Computed values

We ran HSE on V_O defect in the interface region of a-Al2O3 on a-SiO2 (a-SiO2 side, 0.1 Å from interface 2, local coordination 1 Al + 1 Si) (remark: one site in one model; this method missed its lab check) and found that its isotropic Si-29 hyperfine coupling constant of the atom with the largest spin density, charge state +1 is -1465.7 MHz.
When an O atom (bonded to 1 In and 2 Ga; 2.67 Å from the defect) at an O vacancy holding one H (charge -1; as H on metal; the missing O was bonded to 2 Ga and 1 Zn; nearest metals In at 1.8 Å, Zn at 2.1 Å, Ga at 2.7 Å, In at 3.0 Å and Ga at 3.1 Å) in amorphous In-Ga-Zn-O (In:Ga:Zn = 1:1:2) is calculated with r²SCAN (remark: such values missed their lab check; a learned potential made the glass; it may ionize in a larger cell; metals trap two of the electrons, and in HSE06 such forms are almost never as stable as charge +1), the C_Q (e²qQ/h) of ¹⁷O is 5.83 MHz and the η (EFG) is 0.37.
We ran r²SCAN on fcc Cu Σ11 (113)[1-10] symmetric tilt grain boundary containing Mg solute (areal solute density 1/0.85 nm⁻²) (remark: not checked against measurements) and found that its segregation energy to the free surface, referenced to a substitutional solute in bulk Cu, most favourable site on either fracture surface (negative favours segregation) is -0.80 eV.
When Re7B3 in P63mc (r2SCAN structure) is calculated with HSE, the ballistic conductance per unit area across the (0001) plane is 0.498 ×10¹⁵ S/m², the ballistic conductance per unit area across the (10-10) plane is 0.435 ×10¹⁵ S/m², the ballistic conductance per unit area across the (11-20) plane is 0.431 ×10¹⁵ S/m² and the ballistic conductance per unit area across the (10-11) plane is 0.484 ×10¹⁵ S/m².
We ran r²SCAN on near-interfacial interstitial H in a stack of nitrided SiO2 on the polar faces of 4H-SiC (4.9 Å into the 4H-SiC from interface 1, the Si face, (0001), of 4H-SiC against nitrided SiO2, bonded to 1 C + 1 Si at charge +1, bonded to 2 Si at charge -1, Fermi level at the VBM of 4H-SiC, against H2 molecules) (remark: one site in one model; its depth differs with its charge; not checked against measurements) and found that its ΔEf, charge state -1 is 3.74 eV.
We ran HSE on a N_i center in alpha-Al2O3 (charge +1, spin 1, about C1 symmetry, nucleus: Al with 5 O at 1.78 to 2.00 Å and 1 N at 1.90 Å, 1.9 Å from the atom with the most spin) (remark: a lower, rearranged state exists; the ground state is unsure) and found that its ∫(ρ↑ − ρ↓) dV over the atom's Voronoi cell is 0.032 electrons, its s-projected spin magnetization within the atom's PAW sphere is 0.006 electrons, its p-orbital spin population in the atom's PAW sphere is 0.014 electrons and its d-orbital spin population in the atom's PAW sphere is 0.012 electrons.
We ran rev-vdW-DF2 on RuO adsorbed on the Ru(0001) surface precovered with 3.9 × 10^14 O atoms/cm² (supercell area of 1.02 nm²) and found that its shortest adsorbate-surface Ru-Ru bond length is 2.46 Å and its intra-adsorbate Ru–O bond length is 1.69 Å.
We ran LAK on r2SCAN geometries on a Ga atom (neighbours O at 1.82, 1.84, 1.85 and 1.89 Å; nearest metal Zn at 2.71 Å; 4.13 Å from the defect) at an O vacancy (charge +1; the missing O was bonded to 2 In, 1 Ga and 1 Zn; nearest metals Ga at 1.9 Å, Zn at 2.4 Å, In at 2.7 Å, In at 2.8 Å and Zn at 3.4 Å) in amorphous InGaZnO4 with a low mass density of 4.75 g cm⁻³ (remark: not checked against measurements; a learned potential made the glass; the isotropic part lacks core polarization; this form is never the stable one in HSE06) and found that its isotropic hyperfine parameter for ⁶⁹Ga is 41.4 MHz, its ⁶⁹Ga principal hyperfine coupling (smallest in magnitude) is 38.6 MHz, its ⁶⁹Ga HFC tensor principal value of intermediate magnitude is 39.1 MHz and its principal value of A(⁶⁹Ga) with the largest magnitude is 46.4 MHz.
When Ru7B3 in P63mc (relaxed using the r2SCAN functional) is calculated with GGA-PBEsol, the ballistic conductance per unit area across the (0001) plane is 0.569 ×10¹⁵ S/m², the ballistic conductance per unit area across the (10-10) plane is 0.463 ×10¹⁵ S/m², the ballistic conductance per unit area across the (11-20) plane is 0.465 ×10¹⁵ S/m² and the ballistic conductance per unit area across the (10-11) plane is 0.556 ×10¹⁵ S/m².
We ran scalar-relativistic CCSD(T) on the F–Hf pair (neutral atoms, isolated) (lowest-lying state found, measured from the free-atom dissociation limit) (remark: not checked against measurements) and found that its interaction energy at a separation of 0.5 Å is 937.8 eV, its interaction energy at a separation of 0.6 Å is 509.0 eV and its interaction energy at a separation of 0.7 Å is 281.8 eV.
When an R-type MoSe2/WSe2 heterobilayer (MoSe2 on top) with AbA CaC stacking (anions in capital letters, lowest plane first, strained to remove the lattice mismatch, gate-doped equally from both sides, carrier distribution at 300 K, atoms not allowed to move) is calculated with r2SCAN+rVV10 (remark: not checked against measurements), the fraction of carriers in layer 1 from the bottom at a hole density of 3×10¹³ cm⁻² is 0.62, the fraction of carriers in layer 2 from the bottom at a hole density of 3×10¹³ cm⁻² is 0.38, the fraction of carriers in layer 1 from the bottom at a hole density of 1×10¹³ cm⁻² is 0.64, the fraction of carriers in layer 2 from the bottom at a hole density of 1×10¹³ cm⁻² is 0.36, the fraction of carriers in layer 1 from the bottom at a hole density of 0.3×10¹³ cm⁻² is 0.65 and the fraction of carriers in layer 2 from the bottom at a hole density of 0.3×10¹³ cm⁻² is 0.35.
We ran r²SCAN on Pt on N's site in TiN in Fm-3m (remark: not checked against measurements) and found that its solution energy of Pt relative to bulk Pt and N2 is 7.08 eV.
We ran LC-ωPBE-D3(BJ)/SMD//B3LYP-D4 with no outer waters on the aqueous conversion of [Cu(C2H6O7P2)(H2O)3] (square pyramidal, doublet, ligand bound by 2 phosphoryl O, protonated at alcohol O and phosphoryl O ×2) to [Cu(C2H6O7P2)(H2O)4] (square pyramidal, doublet, ligand bound by 1 phosphoryl O, protonated at alcohol O and phosphoryl O ×2) (balanced by liquid water; ligand, in any protonation state: 1-hydroxyethane-1,1-diphosphonate) (remark: not checked against measurements) and found that its standard Gibbs energy change at 25 °C is 17.1 kJ mol⁻¹.
We ran r2SCAN+rVV10//rev-vdW-DF2 on the dissociation of adsorbed CCCCC into adsorbed CCC and C2 on the Al-terminated Al3Ta(110) surface (remark: not checked against measurements) and found that its surface reaction energy ΔE, each adsorbate in its own cell is -1.08 eV.
When Ag on C's site in 3C-SiC in F-43m is calculated with DD-RSH-CAM (remark: less sure for a partly filled d or f shell), the triple donor level (3+/2+) above Ev is 1.29 eV, the triple donor level (3+/2+) below Ec is 1.16 eV, the double donor level (2+/+) above Ev is 1.76 eV and the double donor level (2+/+) below Ec is 0.68 eV.
We ran HSE06 on r2SCAN geometries on an O atom (bonded to 3 In at 2.05 to 2.13 Å) in amorphous In-Ga oxide (In:Ga = 3:1) (defect-free, quenched sample 3) (remark: such values missed their lab check; a learned potential made the glass) and found that its C_Q (e²qQ/h) of ¹⁷O is 5.89 MHz.
We ran r2SCAN+rVV10 on a free-standing (0001) film of 10 cation layers cut from wurtzite (P63mc) ZnO (bare) (remark: not checked against measurements; the relaxation didn't fully converge) and found that its average Bader charge on the cations of cation plane 7, counting from the surface with positive polarization charge is 1.27 e, its average Bader charge on the cations of cation plane 8, counting from the surface with positive polarization charge is 1.27 e, its average Bader charge on the cations of cation plane 9, counting from the surface with positive polarization charge is 1.29 e and its average Bader charge on the cations of cation plane 10, counting from the surface with positive polarization charge is 1.35 e.
We ran ωB97X-D3(BJ) on the product complex of the gas-phase protolysis Rh(C2H4)2Cp + CH3OH → Rh(C2H4)2(CH3O) + CpH (total electron spin 0) and found that its S − S(separated reactants) at 298 K and 1 bar is -173.7 J/(mol K) and its overall charge on the first reactant's atoms by Hirshfeld (stockholder) partitioning is 0.25 e.
We ran HSE06 on r2SCAN geometries on a Zn atom (neighbours O at 1.90, 2.00, 2.07 and 2.07 Å; nearest metal In at 2.87 Å; 2.81 Å from the defect) at interstitial H (charge 0; as H on metal; nearest metals Zn at 1.9 Å, Zn at 2.8 Å, Zn at 3.0 Å, In at 3.0 Å and In at 3.1 Å) in In-Zn-O in the amorphous phase (In:Zn at. ratio 5:1) (remark: a learned potential made the glass; this form is never the stable one in HSE06) and found that its s-projected atomic spin population (PAW sphere) is -0.002 electrons, its p-orbital spin population in the atom's PAW sphere is -0.002 electrons and its d-orbital spin population in the atom's PAW sphere is 0.000 electrons.
We ran TASK on an O vacancy near the interface of amorphous Al2O3 on amorphous In3GaZn2O8 (2.0 Å into the amorphous Al2O3 from interface 1, at a site bonded to 2 Al + 1 In) (remark: one site in one model; shallow levels aren't counted; a nearby site is lower; a lower state of another sort isn't counted; includes a wider rearrangement of the stack; a lower structure may be missing) and found that its preferred charge state for a Fermi level at the valence band top of amorphous In3GaZn2O8 is 2 e and its stable charge state at the CBM of amorphous In3GaZn2O8 is 0.00 e.
When the Na–Ti pair (neutral atoms, isolated) (lowest-lying state found, measured from the free-atom dissociation limit) is calculated with scalar-relativistic ωB97M-V (remark: not checked against measurements), the interaction energy at a separation of 0.9 Å is 86.41 eV, the interaction energy at a separation of 1 Å is 59.26 eV, the interaction energy at a separation of 1.1 Å is 39.75 eV, the interaction energy at a separation of 1.2 Å is 26.48 eV, the interaction energy at a separation of 1.3 Å is 17.54 eV and the interaction energy at a separation of 1.4 Å is 11.65 eV.
We ran rev-vdW-DF2 on N(CH3)3(ads) on θ-phase CuAl2(001), Al termination (supercell area of 1.46 nm²) and found that its φ (coverage 2.7 nm⁻²) is 2.04 eV and its average Bader charge per adsorbate at a coverage of 2.7 nm⁻² is -0.16 e.
When the SiCl3 + OH dissociation channel of the isolated SiCl3(OH) molecule is calculated with r2SCAN-D4//ωB97X-D3(BJ) (remark: not checked against measurements), the dissociation energy at 0 K is 5.27 eV.
When a 5-atom Cu cluster on α-cristobalite SiO2(101) with 4.9 NH2 per nm² (lowest form found, unreacted with the surface) is calculated with GGA-PBEsol (remark: the same calculation in r2SCAN+rVV10 missed its lab check; may include a change of the surface itself; the surface is metastable, as it has a lower form), the energy gain per atom on clustering of isolated adatoms (positive if clustering is favorable) is 1.33 eV, the dissociation energy for loss of one atom as an isolated adatom is 1.59 eV, the energy per atom relative to the bulk metal is 1.69 eV, the per-atom atomisation energy of the adsorbed cluster into gas-phase atoms, leaving the clean slab is 2.38 eV and the E_3 + E_2 − EN (adsorbed clusters, N the total number of atoms) is 1.54 eV.
We ran rev-vdW-DF2 on a 4-layer stack of H-MoTe2 in AbA BcB AbA BcB stacking (sites lettered from the bottom, anions in capitals, doped by two symmetric gates, carriers at 300 K, atoms held fixed) (remark: not checked against measurements; rough if the carriers fill a light pocket) and found that its EF relative to the VBM (ps = 3×10¹³ cm⁻²) is 4 meV, its EF relative to the VBM (ps = 1×10¹³ cm⁻²) is 28 meV, its EF relative to the VBM (ps = 0.3×10¹³ cm⁻²) is 58 meV, its Fermi level relative to the conduction band minimum at an electron density of 0.3×10¹³ cm⁻² is -74 meV, its Fermi level relative to the conduction band minimum at an electron density of 1×10¹³ cm⁻² is -41 meV and its Fermi level relative to the conduction band minimum at an electron density of 3×10¹³ cm⁻² is -8 meV.
When the precursor complex in the gas-phase ligand metathesis of AlCl3 with AlH(CH3)2 giving AlHCl2 and Al(CH3)2Cl (total electron spin 0) is calculated with ωB97X-D3(BJ), the Al–Cl distance (bond formed in the reaction) is 2.31 Å and the bond order (Mayer) of the Al–Cl bond formed on going from reactants to products is 0.60.
When the reaction La(CH3COO)* + 2 F* → La vacancy + LaF2(CH3COO)(g) at a top La atom (originally bonded to 9 F) on LaF3 surface with (0001) orientation (1.33 nm² supercell) is calculated with rev-vdW-DF2//r2SCAN+rVV10 (remark: not checked against measurements), the energy cost of releasing the etch product from the surface into the gas phase is 5.16 eV.
When gaseous Ru(EtCp)(CO)2 (name: dicarbonyl(ethylcyclopentadienyl)ruthenium) is calculated with ωB97M-V//ωB97X-D3(BJ), the ΔE for cation relaxation from the neutral equilibrium structure to a rearranged structure is -0.44 eV and the energy change of the anion on relaxation from the neutral geometry is -0.41 eV.
When tetrakis(tert-butoxo)hafnium adsorbed on OH-terminated amorphous HfO2 (6.7 OH nm⁻²) (surface cell area 2.39 nm²) is calculated with transition-state theory on rev-vdW-DF2//r2SCAN+rVV10 (remark: not checked against measurements; one patch of a glass that a learned potential made), the Arrhenius parameter Ea of molecular desorption at 250 °C is 1.73 eV, the log10 of the rate coefficient for molecular desorption in s⁻¹ at 150 °C is 4.8, the log10 of the rate coefficient for molecular desorption in s⁻¹ at 250 °C is 8.7 and the log10 of the rate coefficient for molecular desorption in s⁻¹ at 350 °C is 11.4.
We ran LDA on r2SCAN geometries on shear displacement of 1/3[1-100] across the (0001) slip plane in Hf in P63/mmc (compressed by 3% perpendicular to the plane, with the work term for that constant stress included) (remark: not checked against measurements) and found that its unstable stacking fault energy γ_usf with relaxation only normal to the slip plane is 445 mJ/m² and its generalized stacking fault energy (GSFE) at the end of the slip path, relaxed only normal to the fault plane is 364 mJ/m².
We ran r2SCAN-D4//ωB97X-D3(BJ) on gaseous OsF3 (name: osmium trifluoride) (remark: not checked against measurements; includes a large, rough spin-orbit shift; not a one-electron transition, so may not be a spectrum's first strong band) and found that its vertical detachment energy (VDE) of the anion is 2.90 eV.
We ran r²SCAN on an O atom (bonded to 1 In and 2 Zn; to 1 In, 1 Ga and 2 Zn without the defect; 3.82 Å from the defect) at an O vacancy holding one H (charge -1; as H on metal; the missing O was bonded to 1 In, 1 Ga and 2 Zn; nearest metals In at 1.9 Å, Ga at 1.9 Å, Zn at 2.4 Å, Zn at 2.4 Å and Zn at 3.4 Å) in amorphous In-Ga-Zn-O (In:Ga:Zn = 2:1:3) (remark: such values missed their lab check; a learned potential made the glass; it may ionize in a larger cell; metals trap two of the electrons, and in HSE06 such forms are almost never as stable as charge +1) and found that its C_Q (e²qQ/h) of ¹⁷O is 2.61 MHz and its η (EFG) is 0.77.